Computed values

Task: estimate the MACE-MPA-0 (machine-learned potential) result for Pd2AuBi4 (R-3m).
Answer: bulk modulus B 61 GPa

Task: estimate the r²SCAN result for Ta5Cr4Mo (P4/mmm) (on the lattice of Ta5W4Mo).
Answer: bulk modulus B 148 GPa

Q: What does r²SCAN give for ordered BaSe0.8Te0.2 (I4/m)?
A: The bulk modulus B is 37 GPa.

Q: What does PBEsol give for CsKPdSi2 (P-6m2)?
A: The bulk modulus B is 20 GPa.

Task: estimate the r²SCAN result for W2CrMn (Fm-3m) (at the lattice parameters of Nb2CrMn).
Answer: bulk modulus B 185 GPa

Q: What does PET-OMat-S (machine-learned potential) give for AgCuHgGeSe4 (Aem2)?
A: The bulk modulus B is 49 GPa.

Task: estimate the SevenNet-0 (machine-learned potential) result for CrCo3 (I4/mmm).
Answer: bulk modulus B 176 GPa

Task: estimate the rVV10 result for TlCrO2Cl2 (Pmm2) (magnetic ordering: ferromagnetic).
Answer: bulk modulus B 38 GPa